{"compound": "Si", "system": "Ir_Si, neutral charge state with 1 unpaired electron", "method": "HSE", "remark": "rough, as its electronic state depends on the k-points", "d_Ir–Si (4 nearest Si) [Å]": 2.32, "Ir–Si bond-stretching force constant (4 nearest Si neighbours) [eV/Å²]": 10.6}